First-principles data

- a-SiO₂ with a surface OH coverage of 4.1 per nm², reaction O-H* + Ru(EtCp)(dmpd) → O-Ru(EtCp)* + Hdmpd (Ru(EtCp)(dmpd) = (2,4-dimethylpentadienyl)(ethylcyclopentadienyl)ruthenium) at a full inhibitor layer of acetic acid (bound by AcOH + OH* → C2H3O2* + H2O; 3.4 per nm²), less one molecule per cell,, 1.45 nm² surface unit cell: HSE06-D3(BJ)//r2SCAN+rVV10 (remark: not checked against measurements; one patch of a glass that a learned potential made; the slab has a lower form) ETS − E(separated reactants) 0.74 eV, energy barrier with respect to the adsorbed state 1.60 eV, ΔE‡ shift of the TS level by the inhibitor (inhibited − uninhibited, best site on each) 1.30 eV, ΔEr for forming the adsorbed products from the non-interacting reactants -0.26 eV, ΔEr for non-interacting reactants going to non-interacting products 1.03 eV